Computed values

GFN1-xTB (tight binding) predicts that 3C-SiC (F-43m) (at 9 GPa) has an electron effective mass of 0.42 m₀. Experimentally, SiC (zincblende, F-43m) at ambient pressure has an electron mass of 0.31 m_e. EAM (force field) predicts that B2 AlCo (Pm-3m, No. 221) (+0.75% isotropic strain within the (111) plane) has an energy relative to the unstrained structure of 1.103 meV atom⁻¹ and an average in-plane stress (tensile positive) of 1.765 GPa.